Computed values

mono-H-terminated Si(111), one H per top-layer Si, etch step (*Si)SiCl3 + HCl(g) → *SiH + SiCl4(g) (HCl breaking the last Si-Si back bond), cell area 1.15 nm² | r2SCAN+rVV10 | length of the new Si-H bond in the product 1.50 Å